| formula | symmetry | case | functional | result |
|---|---|---|---|---|
| K2NbO6Ta | P4/mmm | +1% biaxial strain in the (001) plane | GGA-PBEsol | E_strain 3.397 meV atom⁻¹; average in-plane stress (tensile positive) 4.544 GPa |
| Co7Mo3Ti3 | R3m | -1.5% biaxial strain in the (11-20) plane | MACE-MPA-0 (machine-learned potential) | E_strain 5.181 meV atom⁻¹; average in-plane stress (tensile positive) -4.407 GPa |
| Si3Sn | P-4m2 | +2.4% shear strain between [001] and [100] | GFN1-xTB (tight binding) | E_strain 1.678 meV atom⁻¹; shear stress 0.931 GPa |
| MgO5Zn4 | Cm | -1.2% biaxial strain in the (100) plane | MACE-MPA-0 (machine-learned potential) | E_strain 2.115 meV atom⁻¹; average in-plane stress (tensile positive) -2.280 GPa |
| C3GeSi4 | P-43m | -3% biaxial strain in the (001) plane, other dimensions held | PET-MAD-S 1.6 (machine-learned potential) | E_strain 30.08 meV atom⁻¹; average in-plane stress (tensile positive) -13.66 GPa |
| GeSi5W3 | Imm2 | -0.8% biaxial strain in the (001) plane | PET-MAD-S 1.6 (machine-learned potential) | E_strain 2.434 meV atom⁻¹; average in-plane stress (tensile positive) -3.666 GPa |
| Si5Sn | P3m1 | -0.5% biaxial strain in the (0001) plane | DFT-LDA | E_strain 0.608 meV atom⁻¹; average in-plane stress (tensile positive) -0.891 GPa |
| CdI2-type magnesium iodide | P-3m1 | +1.6% biaxial strain in the (0001) plane | optB88-vdW | E_strain 3.220 meV atom⁻¹; average in-plane stress (tensile positive) 0.870 GPa |
| Al2Ga3InN6 | P3m1 | +1% biaxial strain in the (11-20) plane | PET-MAD-S 1.6 (machine-learned potential) | E_strain 2.696 meV atom⁻¹; average in-plane stress (tensile positive) 3.667 GPa |
| AgCuAl2 | R3m | -1% biaxial strain in the (11-20) plane | PET-MAD-S 1.6 (machine-learned potential) | E_strain 1.573 meV atom⁻¹; average in-plane stress (tensile positive) -1.635 GPa |
| Al2GaIn3Sb6 | P-4m2 | -1% biaxial strain in the (001) plane | GGA-PBEsol | E_strain 1.412 meV atom⁻¹; average in-plane stress (tensile positive) -0.710 GPa |
| Ba3O7Ru2 | I4/mmm | -2% uniaxial strain along [001] | MACE-MPA-0 (machine-learned potential) | E_strain 2.417 meV atom⁻¹; uniaxial normal stress (compression negative) -2.632 GPa |